Crystal & Symmetry & Functional & Result \\
\hline
ordered BeGe$_{0.5}$Si$_{0.5}$As$_2$ & I$\bar{4}$ & r2SCAN meta-GGA & largest phonon frequency in the Brillouin zone 552 1/cm; highest LO phonon frequency at Γ 552 1/cm; centroid of the phonon DOS 284 1/cm; Debye temp. (from avg. phonon frequency) 544 K; largest phonon band gap 96 1/cm; zero-point energy correction 52.7 meV atom⁻¹ \\
C$_2$H$_3$K$_2$O$_5$P & P2$_1$/c & r²SCAN+rVV10 & largest phonon frequency in the Brillouin zone 3088 1/cm; centroid of the phonon DOS 761 1/cm; Debye temp. (from avg. phonon frequency) 1460 K; largest phonon band gap 806 1/cm; zero-point energy correction 141.6 meV atom⁻¹; c$_v$ at 298 K 0.822 J/(g K) \\
Zr$_2$FePtBi$_2$ & I$\bar{4}$2d & r2SCAN meta-GGA & largest phonon frequency in the Brillouin zone 272 1/cm; highest LO phonon frequency at Γ 268 1/cm; centroid of the phonon DOS 148 1/cm; Debye temp. (from avg. phonon frequency) 284 K; largest phonon band gap 0 1/cm; zero-point energy correction 27.5 meV atom⁻¹ \\
BaNi2F6 & P-31m & r²SCAN+U & largest phonon frequency in the Brillouin zone 486 1/cm; highest LO phonon frequency at Γ 486 1/cm \\